Simulation summary

Formula & Space group & System & Functional & Remark & Result \\
\hline
4H-SiC(0001), with one H on each top Si atom & - & O atom (bonded to C and Si of the surface) of adsorbed atomic O, coverage 1.02 per nm² & PBEsol ΔSCF on r2SCAN+rVV10 geometries & not checked against measurements; at best metastable, as a reacted form is lower; a bond of the surface opens & core-level O 1s binding-energy shift (relative to O bonded to 2 H in gaseous H2O) -3.03 eV \\
a-InGaZnO4 at a low density of 5.24 g/cm³ & - & O atom (neighbours Ga at 1.82 Å (which has 4 O), Ga at 1.85 Å (4 O), Zn at 1.94 Å (4 O)), non-defective cell, melt-quench realization 7 & r2SCAN ΔSCF & not checked against measurements; a learned potential made the glass & core-level O 1s binding-energy shift (relative to its element's mean in the defect-free film) 0.52 eV \\
a-La2O3/a-HfO2 stack & - & O atom (bonded to 3 La at 2.30 to 2.35 Å; 6.3 Å into the amorphous La2O3 from the interface) in a stack & r2SCAN ΔSCF on HSE06 geometries & atoms' shifts narrowly missed their lab check; one small model of the interface & core-level O 1s binding-energy shift (relative to the mean line inside the amorphous La2O3) -0.22 eV \\
amorphous In-Ga-Zn oxide (In:Ga:Zn = 2:1:2) & - & O atom (of those within 4 Å) whose 1s level changes most at interstitial H (charge -1) & LAK ΔSCF on r2SCAN geometries & not checked against measurements; a learned potential made the glass; without the cell's charged background, about 0.2 eV higher per unit of positive charge; some sites aren't minima in HSE06; some sites include a lasting rearrangement of the glass; most sites probably have a lower form & core-level O 1s binding-energy shift (relative to its element's mean in the defect-free film, mean over 16 sites) -0.47 eV; core-level O 1s binding-energy shift (relative to its element's mean in the defect-free film, lowest of 16 sites) -0.86 eV; core-level O 1s binding-energy shift (relative to its element's mean in the defect-free film, highest of 16 sites) 0.11 eV; core-level O 1s binding-energy shift (relative to its element's mean in the defect-free film, mean over the 3 sites where it's bonded to 3 In) -0.66 eV; core-level O 1s binding-energy shift (relative to its element's mean in the defect-free film, mean over the 3 sites where it's bonded to 1 In, 1 Ga and 1 Zn) -0.81 eV; core-level O 1s binding-energy shift (relative to its element's mean in the defect-free film, mean over the 3 sites where it's bonded to 1 In and 3 Zn) -0.47 eV \\
amorphous Al2O3 film between (110)-oriented tungsten electrodes & - & O atom (bonded to 1 Al at 1.77 Å and 1 W at 1.89 Å with an angle of 150°; 2.3 Å into the amorphous Al2O3 from the electrode's outer plane) in a stack & PBEsol ΔSCF on r2SCAN geometries & atoms' shifts narrowly missed their lab check; one small model of the interface; the stack has a lower, rebuilt form; the shift's zero is unsure by a few tenths of an eV & core-level O 1s binding-energy shift (relative to the mean line 3 to 5.5 Å from the metal in the amorphous Al2O3) -1.22 eV; initial-state part of the O 1s shift (relative to the mean line 3 to 5.5 Å from the metal in the amorphous Al2O3) 0.18 eV; final-state (screening) part of the O 1s shift (relative to the mean line 3 to 5.5 Å from the metal in the amorphous Al2O3) -1.40 eV \\
monoclinic HfO2 & P21/c & interstitial H next to interstitial N, charge +2, atom: O with 1 N at 1.44 Å and 3 Hf at 2.21 to 2.39 Å, 1.4 Å from the defect & HSE06 ΔSCF on r2SCAN geometries & such values missed their lab check & core-level O 1s binding-energy shift (relative to the same site in the perfect crystal) 3.41 eV; core-level O 1s binding-energy shift (relative to the mean over O's sites in the perfect crystal) 3.15 eV \\
amorphous Si3N4 surface with 4.3 NH2 and 4.3 NH groups per nm² & - & O atom (in C6MoO6; bonded to C, and to Si of the surface) of reacted Mo(CO)6 (turned into C6H2MoNO6 (with NH2 from the slab, on Si)), adsorbed at an areal density of 0.86/nm² & HSE06 ΔSCF on r2SCAN+rVV10 geometries & not checked against measurements; one small patch, and a learned potential made the glass; the surface is metastable, as it has a lower form; other products may be lower & core-level O 1s binding-energy shift (relative to O bonded to C in gaseous hexacarbonylmolybdenum) -3.25 eV \\
bare (100)-oriented silicon surface with asymmetric dimers in a primitive (2×2) pattern & - & O atom (in ClMoO2; bonded to Mo) of the adsorbed product of the step MoO2Cl2 → MoO2Cl* + Cl*, adsorbed at an areal density of 0.85/nm² & PBEsol ΔSCF on r2SCAN+rVV10 geometries & not checked against measurements; the product may have lower forms; less sure, as electrons probably drifted into a level that the hole pulls down & core-level O 1s binding-energy shift (relative to O bonded to Mo in gaseous MoO2Cl2) -2.67 eV \\
α-quartz SiO2 & P3221 & Ga on Si's site next to S on O's site, charge +1, atom: O with 1 S at 1.65 Å and 1 Si at 1.70 Å, 1.6 Å from the defect & HSE06 ΔSCF on r2SCAN geometries & such values missed their lab check & core-level O 1s binding-energy shift (relative to the perfect crystal) 1.67 eV \\
amorphous In-Zn oxide (In:Zn = 1:5) & - & O atom (of a hydroxyl; neighbours Zn at 2.02 Å (which has 4 O), Zn at 2.04 Å (4 O), Zn at 2.20 Å (5 O); H at 0.972 Å; 0.97 Å from the defect) at interstitial H (charge +1; as a hydroxyl; nearest metals Zn at 2.4 Å, Zn at 2.4 Å, Zn at 2.6 Å, Zn at 2.7 Å and Zn at 2.7 Å) & LAK ΔSCF on r2SCAN geometries & a learned potential made the glass; without the cell's charged background, about 0.2 eV higher per unit of positive charge & core-level O 1s binding-energy shift (relative to its element's mean in the defect-free film) 2.01 eV \\
clean Mo(110) surface & - & O atom (bonded to 3 Mo of the surface) of reacted SOCl2 (split into S (on Mo), O (on Mo) and 2 × Cl (on Mo)), adsorbed at an areal density of 0.89/nm² & PBEsol ΔSCF on r2SCAN+rVV10 geometries & not checked against measurements; other products may be lower & core-level O 1s binding-energy shift (relative to O bonded to S in gaseous SOCl2, after adding the adsorbate-free surface's work function) -3.98 eV \\
SiO2/Si(001) stack (structure 3) & - & O atom (bonded to 2 Si at 1.62 to 1.64 Å with an angle of 131°; 3.9 Å from the defect's centre; 1.7 Å into the Si from the interface) at a regular Si-Si bond with added H (charge 0; spin moment 1 μB; 0.5 Å into the Si from the interface) in a stack & HSE06 ΔSCF & atoms' shifts narrowly missed their lab check; one small model of the interface; the mean of any spin-split line; the passivant doesn't stay bonded at the defect; the named bond stays whole, and another breaks & core-level O 1s binding-energy shift (relative to the same atom without the defect) 0.02 eV \\
a-La2O3/a-SiO2 stack & - & O atom (bonded to 2 Si at 1.63 Å with an angle of 155°; 1.0 Å into the amorphous SiO2 from the interface) in a stack & HSE06 ΔSCF & atoms' shifts narrowly missed their lab check; one small model of the interface; includes this model's interface dipole & core-level O 1s binding-energy shift (relative to the mean line inside the amorphous La2O3) 3.57 eV \\
amorphous gallium zinc oxide with an atomic Ga:Zn ratio of 2:1 & - & O atom (neighbours Ga at 1.86 Å (which has 4 O), Ga at 1.95 Å (5 O), Ga at 1.99 Å (3 O); 2.07 Å from the defect) at an O vacancy holding two H (charge 0; as two H on metals; the missing O was bonded to 3 Ga; nearest metals Ga at 1.6 Å, Ga at 2.2 Å, Ga at 3.1 Å, Zn at 3.2 Å and Ga at 3.3 Å) & LAK ΔSCF on r2SCAN geometries & not checked against measurements; a learned potential made the glass & core-level O 1s binding-energy shift (relative to its element's mean in the defect-free film) 0.50 eV \\
hydroxylated monoclinic ZrO2(-111), with 4.5 bridging OH per nm² & - & O atom (in ClMoO2; bonded to Mo, and to Zr of the surface; one of 2 alike) of the adsorbed product of the step O-H* + MoO2Cl2 → O-MoO2Cl* + HCl, coverage 0.75 per nm² & PBEsol ΔSCF on r2SCAN+rVV10 geometries & not checked against measurements; the product may have lower forms & core-level O 1s binding-energy shift (relative to O bonded to Mo in gaseous MoO2Cl2) -2.91 eV \\
bixbyite In2O3 & Ia-3 & W on In's site next to interstitial O, charge +3, on the In site with 6 O at 2.13 to 2.23 Å, atom: O with 1 O at 1.47 Å, 1 W at 2.02 Å and 1 In at 2.23 Å, part of the defect & PBEsol ΔSCF on r2SCAN geometries & such values missed their lab check; less sure, as charge may have moved towards the hole & core-level O 1s binding-energy shift (relative to the perfect crystal) 3.66 eV \\
rutile TiO2 & P42/mnm, No. 136 & missing O atom complexed with a missing Ti atom, charge -2, atom: O with 2 Ti at 1.82 Å, 2.0 Å from the defect & PBEsol ΔSCF on r2SCAN geometries & such values missed their lab check & core-level O 1s binding-energy shift (relative to the perfect crystal) -0.21 eV \\
SiO2 on Si0.75Ge0.25(001) strained to Si & - & O atom (bonded to 2 Si at 1.57 to 1.74 Å with an angle of 152°; 3.2 Å from the defect's centre; 2.2 Å into the amorphous SiO2 from the interface) at interstitial H (charge -1; 4.3 Å into the amorphous SiO2 from the interface) in a stack & HSE06 ΔSCF & atoms' shifts narrowly missed their lab check; one small model of the interface; the alloy is an ordered stand-in & core-level O 1s binding-energy shift (relative to the mean line inside the amorphous SiO2 without the defect) -2.31 eV \\
monoclinic HfO2(001)/amorphous SiO2 stack & - & O atom (bonded to 2 Hf at 1.92 to 1.93 Å with an angle of 139°; 2.3 Å from the defect's centre; 0.3 Å into the monoclinic HfO2 from the interface) at interstitial H (charge -1; 1.2 Å into the monoclinic HfO2 from the interface) in a stack & HSE06 ΔSCF & atoms' shifts narrowly missed their lab check; one small model of the interface & core-level O 1s binding-energy shift (relative to the same atom without the defect) -0.48 eV \\
amorphous indium gallium oxide with an atomic In:Ga ratio of 1:5 & - & O atom (neighbours Ga at 1.80 Å (which has 4 O), Ga at 1.91 Å (6 O), Ga at 1.94 Å (6 O)), non-defective cell, melt-quench realization 2 & LAK ΔSCF on r2SCAN geometries & not checked against measurements; a learned potential made the glass & core-level O 1s binding-energy shift (relative to its element's mean in the defect-free film) -0.37 eV \\
Al2O3 on GaAs(001) with Ga termination & - & O atom (bonded to 4 Al at 1.88 to 2.19 Å; 3.4 Å into the amorphous Al2O3 from the interface) in a stack & PBEsol ΔSCF on HSE06 geometries & atoms' shifts narrowly missed their lab check; one small model of the interface & core-level O 1s binding-energy shift (relative to the mean line inside the amorphous Al2O3) 0.02 eV; initial-state part of the O 1s shift (relative to the mean line inside the amorphous Al2O3) 0.30 eV; final-state (screening) part of the O 1s shift (relative to the mean line inside the amorphous Al2O3) -0.28 eV \\
a-HfO2/a-In2O3 stack & - & O atom (bonded to 3 In at 2.11 to 2.18 Å; 3.8 Å into the amorphous In2O3 from the interface) in a stack & PBEsol ΔSCF on HSE06 geometries & atoms' shifts narrowly missed their lab check; one small model of the interface & core-level O 1s binding-energy shift (relative to the mean line inside the amorphous In2O3) -0.25 eV; initial-state part of the O 1s shift (relative to the mean line inside the amorphous In2O3) -0.15 eV; final-state (screening) part of the O 1s shift (relative to the mean line inside the amorphous In2O3) -0.10 eV \\
amorphous oxide with a metal composition of In:Ga:Zn = 2:1:1 & - & O atom (neighbours In at 2.05 Å (which has 4 O), Zn at 2.10 Å (5 O), In at 2.24 Å (6 O), In at 2.29 Å (6 O)), non-defective cell, melt-quench realization 3 & r2SCAN ΔSCF & not checked against measurements; a learned potential made the glass & core-level O 1s binding-energy shift (relative to its element's mean in the defect-free film) -0.14 eV \\
a-Al2O3/a-InGaZn4O7 stack & - & O atom (bonded to 1 Al at 1.78 Å, 1 Ga at 1.84 Å and 1 Zn at 2.03 Å; 3.4 Å from the defect's centre; 1.2 Å into the amorphous InGaZn4O7 from the interface) at an O vacancy with added NH (charge 0; at the interface) in a stack & r2SCAN ΔSCF on HSE06 geometries & atoms' shifts narrowly missed their lab check; one small model of the interface; includes a wider rearrangement of the stack; atoms move off their sites & core-level O 1s binding-energy shift (relative to the mean line inside the amorphous InGaZn4O7 without the defect) -0.12 eV \\